Computed values

We ran PBE+D3(BJ) on a neutral Te vacancy (site 1 of 2) in Hg3SeTe2 in P3m1 (24-atom cell, from the pure elements) and found that its E_form is 2.35 eV.
We ran r²SCAN on a neutral Mg antisite on the Ge site in rhombohedral ordered MgGe0.5Si0.5O3 in R3, #146 (pure-element reservoirs, 40-atom supercell) (remark: doubtful: it includes the strain energy of another functional's geometry) and found that its E_form is 2.53 eV.
When a neutral Zn vacancy in B2 AuZn in Pm-3m (32-atom cell, Au-rich) is calculated with GGA-PBE, the E_form is 0.10 eV.
We ran GGA-PBEsol on a neutral Ta vacancy in Ta3SiC4 in P-43m (32-atom cell, from the pure elements) and found that its E_form is 3.94 eV.